[PBEsol] amorphous SiO2 with 4.1 OH per nm², band of the Si-O stretch of OH bonded to Si (mixed with the motion of the slab's own bonds; the lower in wavenumber of 2 such; 4 modes per cell) at the reacting site before the step O-H* + SiMe3(OEt) → O-SiMe2(OEt)* + CH4, 1.5 nm² cell (remark: one small patch, and a learned potential made the glass): mean length of the stretching bonds = 1.632 Å
[PBEsol] β-Si3N4(0001) with 6.0 NH2/nm² and 6.0 NH/nm², band of the antisymmetric N-H stretch of weakly hydrogen-bonded NH2 bonded to Hf and Si (the higher in wavenumber of 2 such; one mode per cell) at the reacting site before the step N-HfCl(NH2)2* + NH3 → N-Hf(NH2)3* + HCl (earlier: HfCl4 binds at N-H and loses Cl as HCl, then NH3 replaces the grafted group's Cl with NH2, releasing HCl (twice)), 1.5 nm² cell: mean length of the stretching bonds = 1.022 Å